Computed values

crystal & symmetry & system & method & remark & result \\
\hline
alpha-quartz SiO2 & P3221 & interstitial Pt, in the growth that favours it most, with chemical potentials relative to the elements of 0 eV for Pt & r2SCAN with HSE06 band edges & a lower state may be missing; an unsure finite-size correction; not checked against measurements & formation energy with Fermi level at valence band top (charge +2) -0.49 eV \\
β-Ga2O3 & C2/m & Be on Ga's site next to Sn on Ga's site, charge 0, on the Ga site with 4 O at 1.84 to 1.87 Å and the Ga site with 6 O at 1.94 to 2.08 Å, atom: O with 1 Be at 1.91 Å, 1 Sn at 2.04 Å and 2 Ga at 2.09 to 2.10 Å, 1.9 Å from the defect & r2SCAN ΔSCF & such values missed their lab check & core-level O 1s binding-energy shift (relative to the same site in the perfect crystal) -0.39 eV; core-level O 1s binding-energy shift (relative to the mean over O's sites in the perfect crystal) -0.29 eV; initial-state part of the O 1s shift (relative to the same site in the perfect crystal) -0.30 eV; final-state (screening) part of the O 1s shift (relative to the same site in the perfect crystal) -0.09 eV \\
ReCoB & Pnma & - & HSE & not checked against measurements; the lattice has imaginary phonons at 295 K in one or more functionals; this method has a lower state, which isn't used & Fermi surface area summed over both spins 20.3 Å⁻²; mean Fermi velocity 3.35 ×10⁵ m/s; density of states at the Fermi level 0.395 states/(eV atom) \\
amorphous In-Ga mixed oxide with a molar In-to-Ga ratio of 1:2 & - & O atom (bonded to 2 In and 1 Ga; 3.72 Å from the defect) at interstitial H (charge +1; as a hydroxyl; nearest metals Ga at 2.3 Å, In at 2.4 Å, In at 2.6 Å, Ga at 2.7 Å and In at 2.9 Å) & r²SCAN & such values missed their lab check; a learned potential made the glass & quadrupole coupling C_Q of ¹⁷O 3.85 MHz; field-gradient asymmetry η 0.40 \\
bare monoclinic HfO2(-111) & - & Co atom (in C11H10Co2O5; bonded to 4 C and Co, and to O of the surface) of the adsorbed product of the step CCTBA → CO* + C11H10Co2O5* (CCTBA dissociates at its Co-C bond), coverage 0.76 per nm² & r2SCAN+rVV10 & the product may have lower forms & shortest bond length Co-C 1.71 Å; longest bond length Co-C 1.94 Å; bond length Co-Co 2.45 Å; bond length Co-O (to the surface) 2.01 Å; height above the adsorbate-free surface's top heavy atom 1.8 Å \\
4H-SiC & P63mc & pair made of Si-site Mg and Si-site vanadium, 4H polytype, charge -2, spin 1/2, on the quasi-cubic site of Si and the quasi-cubic site of Si, about C1 symmetry, nucleus: Si with 4 C at 1.81 to 1.90 Å, 3.1 Å from the atom with the most spin & r2SCAN on HSE06 geometries & - & net spin on the atom (in its Voronoi cell) 0.008 electrons \\
monoclinic P21/c ZrO2 co-doped with La (6.25%) and Nb (6.25%) on the cation sublattice & - & coherent with the (001) plane of the polar phase at -2% biaxial strain, in its own most stable orientation, one SQS supercell (Zr28La2Nb2O64) & HSE06 on r2SCAN+rVV10 geometries & not checked against measurements & highest filled level relative to the polar Pca21 film's (aligned at the anions) -0.11 eV; lowest empty level relative to the polar Pca21 film's (aligned at the anions) -0.08 eV \\
AlN & - & nearest-neighbor C_N–Mg_Al pair, charge +1, spin 1/2, about C1 symmetry, nucleus: N with 1 C at 1.59 Å and 3 Al at 1.83 to 1.99 Å, 1.59 Å from the atom with the most spin & r2SCAN on HSE06 geometries & this charge is never the stable one & quadrupole coupling eQVzz/h of ¹⁴N 4.43 MHz; net spin on the atom (in its Voronoi cell) 0.084 electrons \\